Calculated properties

Q: What does vdW-DF-cx give for Ni3In2Se2 shandite?
A: The density of states within about 0.2 eV of the Fermi energy is 0.558 states/eV per atom.

Q: What does r2SCAN meta-GGA give for LuAgSSe in R-3m, rhombohedral (+3% biaxial strain in the (11-20) plane)?
A: The unit-cell edge length c is 34.35 angstrom, the ρ is 7.146 g/cm^3, the average nearest-neighbor distance ⟨d_NN⟩ is 2.675 angstrom, the shortest bond length from Se to its first coordination sphere is 2.733 angstrom, the longest Se bond length in the first coordination shell is 3.265 angstrom and the ε_zz (z normal to the (11-20) plane) is -4.000 %.

Task: estimate the r2SCAN meta-GGA result for CaSiPAs in I212121, orthorhombic.
Answer: harmonic average of the effective mass of holes over crystal directions 0.367 m₀

Q: What does GGA-PBEsol give for magnesium metaphosphate in C2/m, monoclinic (on the lattice of MgAs2O6) (remark: without LO-TO splitting)?
A: The top zone-centre optical mode is 1200 cm⁻¹.

Q: What does HSE06 hybrid DFT give for K2Ag2ThS4 in C2/m, monoclinic (-1.6% uniaxial strain along [100])?
A: The calculated smallest direct gap is 2.456 eV, the total energy per atom referenced to zero strain is 1.455 meV per atom and the σ_uniaxial (tensile > 0) is -1.138 GPa.

Q: What does PBE0 give for Pb4SSe2Te in R3m, rhombohedral (remark: without LO-TO splitting)?
A: The top zone-centre optical mode is 201 cm⁻¹.

Task: estimate the HISS+SOC result for CaGa2SiP4 in I-42m, tetragonal.
Answer: calculated E_g 1.76 eV

Task: estimate the GGA-PBEsol result for K3BiTe4 in I-43m, cubic.
Answer: bulk modulus K 13 GPa